Computed values

Within SevenNet-l3i5 (machine-learned potential), Cd substituting for Zn in Ag2ZnSiO4 (space group Pc) (1 in 4) is found to have a substitution energy of 0.87 eV.
Within PET-MAD-S 1.6 (machine-learned potential), the point defect Al_Pd in Pd₂B (space group Pnnm) (1 in every 16 substituted) is found to have a substitution energy of 0.94 eV.